DFT-r2SCAN gives MgZn3S4 (space group P-43m) (-4.5% biaxial strain in the (001) plane) an average volume per atom of 19.5 Å3/atom.